First-principles data

Formula & Case & Method & Widest F–Ga–N angle [deg] \\
\hline
gaseous GaF3(NCMe)⁺ & doublet, cation of: (acetonitrile)trifluorogallium & ωB97X-D3(BJ) & 114 \\